First-principles data

Crystal  Space group  Case  Theory  Result
Pt4NbTa  Cmmm  -  DFT-r2SCAN  density 18.02 g/cm^3; average nearest-neighbour interatomic distance 2.743 Å; average distance between Ta and its 10 nearest neighbours 2.779 Å; average distance between Nb and its 10 nearest neighbours 2.780 Å
CaSb  R3m  -  DFT-r2SCAN  formation energy per atom -1.02 eV per atom
Al3GaAs3Sb  P3m1  (11-20) face, 10.2 Å thin film  DFT-PBEsol  surface energy σ 0.59 J/m^2
AlIn5P4Sb2  P3m1  neutral Al antisite on the Sb site (site 2 of 2), 36-atom supercell  DFT-r2SCAN  average outward relaxation of the first-neighbor shell around the defect -0.151 Å; maximum displacement of a host atom from its unrelaxed position 0.211 Å